Calculated properties

An O atom (bonded to 3 In and 1 Zn at 2.11 to 2.26 Å) in amorphous InZnO_x (In/Zn = 1/1) (defect-free quenched configuration #7) was studied in r2SCAN with semicore states (remark: such values missed their lab check; a learned potential made the glass), where its C_Q (e²qQ/h) of ¹⁷O equals 2.71 MHz. thermal ALD of MoSi₂ on Mo/Si-terminated tetragonal MoSi₂(110) from Mo(CO)₆, then Si₃H₈ (doses: 10 Pa for 2 s then 100 Pa for 10 s, with 5 s purges) was studied in a mean-field microkinetic model on rev-vdW-DF2 (worse than guessing on published processes) (remark: this model missed its lab check; growth from the precursor alone may be false; the model has no sink for the precursor's carbon, so any that stays limits growth; unlimited, CVD-like growth from an endless supply of gas, with solid C favoured; the amount may depend on the film's assumed reach; the precursor alone deposits more if its residues can form a compound; not yet steady), where its net Mo deposition per ALD cycle at 400 °C equals 50 atoms/nm² and its net Si deposition per ALD cycle at 400 °C equals 100 atoms/nm². polar Pca2₁ Hf₀.₅Zr₀.₅O₂ containing Y on 12.5% of cation sites together with compensating O-site vacancies on 3.12% of O sites (ε = -2% (biaxial), (001) film, Hf₁₄Zr₁₄Y₄O₆₂ SQS supercell, uniform P reversal along the tetragonal-mediated path) was studied in r2SCAN+rVV10 (remark: not checked against measurements; the reversed state isn't stable), where its energy barrier to the tetragonal phase equals 14.8 meV per formula unit. Within RPBE ΔSCF on r2SCAN+rVV10 geometries, a surface Pt atom (bonded to 9 Pt, and to C of the adsorbate; 0.2 Å above the adsorbate-free surface's top heavy atom) beside the adsorbed product of the step ZnEt2 → ZnEt* + Et* on bare Pt(111) (coverage 0.94 per nm²) (remark: its lab check passed, but had no case like this; the program warned about the relaxation's electronic state; the product may have lower forms) is found to have a Pt 4f7/2 BE (vs. EF, one-point calibration to experiment) of 71.43 eV and a Pt 4f7/2 binding energy shift relative to the substrate peak of 0.36 eV. A Hf atom (bonded to 3 N and 5 C) of intact adsorbed HfCp(NMe2)3 on bare Pnma-NiSi(010) (shortest cell edge along b) (coverage 0.44 × 10¹⁴ cm⁻²) was studied in r2SCAN on r2SCAN+rVV10 geometries (remark: the thin slab distorts; the surface is metastable, as it has a lower form), where its ground-state q_Bader(Hf) equals 2.22 e, its QTAIM charge of Hf in the presence of the core hole, including the hole's charge equals 2.00 e and its Bader electron gain ΔN of the adsorbate in response to core ionization (overestimates the transferred charge) equals 0.86. Within r2SCAN on HSE06 geometries, technetium substituting for magnesium in B1 MgO (charge +1, spin 1, about D4h symmetry, nucleus: Tc with 6 O at 2.05 to 2.12 Å, part of the defect and with the most spin) (remark: transition-metal guests' couplings missed their lab check; the orbital term is left out, and may be large) is found to have an isotropic hyperfine coupling constant a_iso of ⁹⁹Tc of -363 MHz and a technetium-99 anisotropic hyperfine coupling b (A∥ = a + 2b) of 64.9 MHz. The reaction O-H* + Ti(NMe2)4 → O-Ti(NMe2)3* + HNMe2 (first ligand exchange) on hydroxylated β-Ga2O3(010), with 5.8 terminal OH and 5.8 bridging OH per nm² (1.37 nm² cell) was studied in RPBE//r2SCAN+rVV10 (remark: r2SCAN+rVV10 missed its lab check on barriers; a lower path may exist), where its ΔE‡ (from the adsorbed state) equals 0.25 eV, its ETS − E(separated reactants) equals 1.29 eV, its reverse activation barrier measured from the adsorbed final state equals 0.64 eV and its ΔE‡_overall, largest rise from any state to a subsequent one, desorption step included equals 1.29 eV. Within HISS, an Al vacancy near the interface of pseudomorphic Al0.25Ga0.75N on GaN(0001) (1.6 Å into the Al0.25Ga0.75N from interface 1, the Ga face, (0001), of GaN against Al0.25Ga0.75N, at a site bonded to 4 N) (remark: one site in one model; a metastable level in HSE06; a broken-symmetry spin state; the same calculation in HSE06 missed its lab check) is found to have a thermodynamic charge-state transition energy (+1/0) from the valence band top of GaN of 1.47 eV. The reaction Ag* + Cl* + HBr(g) → Ag vacancy + AgBr(g) + HCl(g) at a top Ag atom (originally bonded to 4 Cl) on AgCl(100) surface (in-plane supercell area: 1.81 nm2) was studied in r2SCAN+rVV10 (remark: this method missed its lab check on which materials etch; the whole slab distorted, so it may not be the real surface), where its overall reaction energy per atom removed equals 2.76 eV. Within PBEsol on HSE06 geometries, Ba on Hf's site next to S on O's site in monoclinic HfO2 (space group P21/c) (charge -1, spin 1/2, on the O site with 3 Hf at a mean 2.08 Å, about C1 symmetry, nucleus: Hf with 7 O at 2.05 to 2.24 Å and 1 S at 2.71 Å, 2.71 Å from the atom with the most spin) (remark: this charge is never the stable one) is found to have a spin density integrated over the atom's Voronoi cell of -0.004 electrons. Ge on La's site next to Y on La's site in hexagonal La2O3 (space group P-3m1) (charge 0, spin 1/2, about Cs symmetry, nucleus: La with 7 O at 2.38 to 2.78 Å, 3.93 Å from the atom with the most spin, mean of 2 alike) was studied in PBEsol on HSE06 geometries (remark: this charge is never the stable one; the isotropic part lacks core polarization), where its ¹³⁹La isotropic hyperfine coupling constant equals 11.0 MHz and its axial component T of the ¹³⁹La A-tensor (A∥ = a_iso + 2T) equals 1.36 MHz. An O atom (bonded to 1 Ga and 2 Zn; 2.91 Å from the defect) at an O vacancy holding two H (charge 0; as two H on metals; the missing O was bonded to 1 Ga and 3 Zn; nearest metals Ga at 1.6 Å, Zn at 2.1 Å, Zn at 2.2 Å, Zn at 3.0 Å and Zn at 3.5 Å) in amorphous GaZnO_x (Ga/Zn = 1/5) was studied in HSE06 on r2SCAN geometries (remark: such values missed their lab check; a learned potential made the glass; includes a lasting rearrangement of the glass), where its C_Q (e²qQ/h) of ¹⁷O equals 5.41 MHz.